{"formula": "BaSrNI", "sg": "P2/m", "xc": "r2SCAN+rVV10", "volume [Å3/atom]": 29}